* PtPd5 (P-6m2), on the lattice of PtAg5: HISS near-Fermi-level density of states (DOS, window half-width ≈ 0.2 eV) 1.663 states/eV per atom
* MoV₃Se₂Te₆ (P3m1, #156), same cell size and shape as W₃MoSe₂Te₆: r2SCAN+rVV10 net magnetic moment μ 0.3 μ_B/atom
* Sn₂ZrS₃Se₃ (P3m1, #156): LDA formation enthalpy -0.8 eV atom⁻¹
* VMgO₃ (Cmcm, #63), ε_biax = +1.6% in the (100) plane: PBEsol+DMFT largest lasting magnetic moment of any d shell in the paramagnetic regime 1.016 μ_B, maximum equal-time d-shell moment 1.587 μ_B